Computed values

compound & symmetry & case & theory & remark & result \\
\hline
Ca3Au8Sn3 & P-1 & neutral Au vacancy (10-fold site), 28-atom cell & PBEsol & - & density of states within about 0.4 eV of the Fermi level 0.386 states/eV per atom \\
trigonal As$_{2}$AuTi$_{6}$ & P31m, no. 157 & C$_\text{i}^{0}$ defect, 27-atom cell, from the pure elements & PBEsol & - & formation energy 0.86 eV \\
HoAu2Si2 & I4/mmm & - & PBEsol & - & magnetic moment 0.70 μB/atom \\
V8GaC4 & P-1 & neutral Ga-on-V antisite (site 1 of 4), 26-atom cell & PBEsol & - & density of states within about 0.4 eV of the Fermi level 0.671 states/eV per atom \\
hexagonal AuInZr & P6$_{3}$mc, no. 186 & (11-20) facet, 9.1 Å film & HISS & doubtful: it includes the strain energy of another functional's geometry & surface energy 1.74 J/m2 \\
tetragonal HfIr$_{8}$ & I4/mmm, no. 139 & - & PBEsol & - & density of states within about 0.2 eV of the Fermi level 1.110 states/eV per atom; shear modulus (Hill average) 196.6 GPa; Young's modulus (Hill average) 495.2 GPa; elastic constant C11 625.4 GPa; elastic constant C12 148.7 GPa; elastic constant C13 251.7 GPa \\
monoclinic Nb$_{2}$Ti$_{5}$ & C2/c, no. 15 & - & r2SCAN & - & lattice constant a 17.00 Å; lattice constant b 5.313 Å; lattice constant c 5.448 Å; density 5.750 g/cm³; mean distance to the nearest neighbour 2.764 Å; β of the conventional cell 93.65 ° \\
rhombohedral Ag$_{2}$BaGa$_{4}$Pd & R-3m, no. 166 & - & PBEsol & - & volume 20.1 Å³/atom \\
trigonal AlIn$_{2}$La$_{6}$ & P31m, no. 157 & - & SOGGA & - & density of states within about 0.4 eV of the Fermi level 1.268 states/eV per atom \\
Bi2O2Te & I4/mmm & H substituting for O, 25% H & HISS & doubtful: the average over energy may be far from the value at the Fermi level itself, and can even change the other way & density of states within about 0.4 eV of the Fermi level 0.297 states/eV per atom \\
Bi2Se2Te & - & S substituting for Se (3-fold site) in a sheet, 7.14% S & PBEsol & doubtful & ionization potential 5.45 eV \\
orthorhombic OPr$_{2}$STe & F222, no. 22 & - & HSE06 & - & magnetic moment 0.80 μB/atom \\
rhombohedral AlMg$_{2}$Pd$_{4}$Y & R-3m, no. 166 & - & PBEsol & - & density of states within about 0.2 eV of the Fermi level 0.407 states/eV per atom \\
rhombohedral ordered In$_{0.75}$Al$_{0.25}$N & R-3m, no. 166 & (11-20) facet, 8.0 Å film & r2SCAN & - & mean distance to the nearest neighbour 2.151 Å; distance between the film's outermost nuclei 6.621 Å; shortest distance between two atoms 1.904 Å \\
rhombohedral CGe$_{3}$ & R-3m, no. 166 & (11-20) facet, 9.1 Å film & HSE06 & - & work function 4.59 eV \\
orthorhombic LaI$_{3}$ (lanthanum iodide) & Cmcm, no. 63 & - & r2SCAN+D3(BJ) & - & volume 39.4 Å³/atom \\